| crystal | space group | system | theory | remark | result |
|---|---|---|---|---|---|
| La4Ni4Ge2AsP | Imm2 | +2.4% uniaxial strain along [010], other dimensions held | DFT (PBEsol) | - | density of states N(E) averaged over approximately EF ± 0.4 eV 0.734 states/eV per atom; strain energy per atom 4.419 meV/atom; longitudinal stress in uniaxial tension (+) or compression (−) 3.189 GPa |
| C23H11F5Te2S2 | P-1, No. 2 | - | r2SCAN+D3(BJ) | without LO-TO splitting | highest Γ-point phonon frequency 3252 cm⁻¹ |
| Pb5SnSe6 | P-3m1, No. 164 | - | HSE06 hybrid DFT | - | computed bandgap 0.58 eV |
| Mg2RhAl3 | R-3m | - | HSE06 hybrid DFT | - | E_form -0.51 eV per atom |
| Pb3Te2Br2 | C2/m, No. 12 | +1.5% biaxial strain in the (001) plane | DFT (PBEsol) | - | V/N 37.2 Å^3/atom |
| SiSe2 | P-3m1 | - | r2SCAN+D3(BJ) | - | bulk modulus B 41 GPa |
| ZrVS2 | Pmma, No. 51 | on the lattice of ZrTiS2 | DFT (PBEsol) | - | total magnetic moment per atom 0.13 μ_B/atom |
| In2Hf2O7 | C2/m, No. 12 | on the lattice of Ga2Hf2O7 | HSE06 hybrid DFT | - | computed bandgap 3.21 eV |
| Sc3Ni2Cu | P-3m1 | -0.8% biaxial strain in the (0001) plane | r2SCAN meta-GGA | - | density of states N(E) averaged over approximately EF ± 0.4 eV 0.657 states/eV per atom; strain energy per atom 1.251 meV/atom; average in-plane normal stress (+ tensile, − compressive) -1.533 GPa |
| Au5FCl4 | I4/mmm, No. 139 | - | DFT (PBEsol) | - | E_form 0.08 eV per atom |
| La5LuAs6 | C2/m, No. 12 | - | HSE06 hybrid DFT | - | density of states N(E) averaged over approximately EF ± 0.4 eV 0.060 states/eV per atom |
| PdCu2Sn4 | C2/m, No. 12 | - | vdW-DF-cx | doubtful: it includes the strain energy of another functional's geometry | E_form -0.15 eV per atom |
| C5Cl3MnO5Sn | P21/c, No. 14 | -2% biaxial strain in the (001) plane | HSE06 hybrid DFT | - | computed bandgap 4.70 eV |
| ZrFe2Ge | Fm-3m | - | vdW-DF | - | Voigt–Reuss–Hill shear modulus 89.84 GPa; Young's modulus E in the Hill approximation 229.8 GPa; elastic stiffness constant C11 301.4 GPa; elastic stiffness constant C12 108.8 GPa; elastic stiffness constant C44 85.77 GPa; Poisson's ratio (Voigt–Reuss–Hill average) 0.279 |
| germanium-III | - | - | vdW-DF-cx | - | computed direct band gap 0.293 eV |
| BaMgLaTaO6 | F-43m, No. 216 | - | DFT (PBEsol) | - | E_form -3.12 eV per atom |
| Pd2CuGe | Pmmn, No. 59 | on the lattice of Pd2CuSn | r2SCAN meta-GGA | - | average distance from each atom to its closest neighbor 2.715 Å; average distance from the Ge site to its 12 nearest neighbors 2.814 Å |
| LaHBrI | P3m1, No. 156 | - | r2SCAN+D3(BJ) | - | E_form -1.85 eV per atom |
| Zn2Si2As3P | C2 | - | PET-OMat-S (machine-learned potential) | - | E_form -0.22 eV per atom |
| ZnSnSSe | P63mc, No. 186 | +1% biaxial strain in the (0001) plane | MS-PBEl | - | hole eff. mass (directional harmonic avg.) 0.632 m_0 |
| Y4CNS2 | P2/m | -0.8% biaxial strain in the (001) plane | r2SCAN meta-GGA | - | V/N 18.1 Å^3/atom |
| Hf4VSSe9 | P3m1, No. 156 | - | r2SCAN+D3(BJ)-ATM | - | total magnetic moment per atom 0.07 μ_B/atom |
| Ga3Al2N2Sb3 | Cm, No. 8 | on the lattice of Ga3Al2N2As3 | HSE06 hybrid DFT | - | density of states N(E) averaged over approximately EF ± 0.2 eV 0.043 states/eV per atom |
| Bi3S4 | R-3m, No. 166 | -1.6% biaxial strain in the (0001) plane | HSE06+D3(BJ) | - | density of states N(E) averaged over approximately EF ± 0.2 eV 0.299 states/eV per atom; average in-plane normal stress (+ tensile, − compressive) -1.646 GPa |
| Li2SrNb2O7 | I4/mmm, No. 139 | -1% biaxial strain in the (001) plane | optB86b-vdW | - | computed bandgap 1.65 eV |
| WVSSe2Te | P3m1, No. 156 | on the lattice of WMoSSe2Te | r2SCAN+rVV10 | - | density of states N(E) averaged over approximately EF ± 0.4 eV 0.282 states/eV per atom; degree of spin polarisation around EF 1.39 %; largest local spin magnetic moment μ_spin 1.173 μ_B |
| C10H24P2O4 | C2/m | at 2 GPa | rVV10 | - | computed bandgap 3.15 eV |
| Zn3SnHg2S6 | P1, No. 1 | - | GLLB-SC | - | computed direct band gap 1.872 eV |
| C4N5Se3 | P-1, No. 2 | +2% biaxial strain in the (001) plane | rVV10 | - | V/N 15.0 Å^3/atom |
| Zr3PtS6Se2 | P3m1, No. 156 | -1.5% biaxial strain in the (0001) plane | r2SCAN+D3(BJ) | - | computed direct band gap 1.293 eV |
| V3Cr4 | R-3, No. 148 | - | BEEF-vdW | - | computed bandgap 0.00 eV |
| CaSn2Te3 | P-3m1, No. 164 | - | HSE06 hybrid DFT | - | computed bandgap 1.03 eV |